Computed values

| formula | space group | system | theory | remark | result | measured |
|---|---|---|---|---|---|---|
| Ag₂Al | Pmmn | (001) plane strained biaxially by -1% | LDA | - | density of states within about 0.2 eV of the Fermi level 0.306 states/eV per atom; energy relative to the unstrained cell 1.699 meV/atom; mean in-plane stress, positive in tension -2.033 GPa | - |
| Mg₂CdHg₂Te₅ | F222 | - | PET-OMAD-S (machine-learned potential) | - | volume 34 Å³ per atom | - |
| CaLaNi₂Si₄ | Amm2 | - | r²SCAN+rVV10 | - | energy of formation -0.7 eV per atom | - |
| SrMoS₄ | I4₁/amd | (001) plane strained biaxially by +1.5% | vdW-DF-cx | - | hole mass (harmonic mean over directions) 2.054 m_e | - |
| GeSe | F-43m | - | TM | doubtful: it includes the strain energy of another functional's geometry | energy of formation 0.2 eV per atom | GeSe (Pnma): formation enthalpy = -50.3 kJ/mol, or -0.26066 eV/atom (298.15 K) |
| NiCu₅Pd₃ | Imm2 | - | r2SCAN | - | density of states within about 0.2 eV of the Fermi level 0.598 states/eV per atom | - |
| Cu₄Sc₄Se₇S | Imm2 | in the Cu₄In₄Se₇S lattice | PBEsol | - | calculated band gap 1.1 eV | - |
| BaNb₂O₆ | Pmma | (010) plane strained biaxially by +0.8% | r2SCAN | - | energy relative to the unstrained cell 1.479 meV/atom; mean in-plane stress, positive in tension 2.495 GPa | - |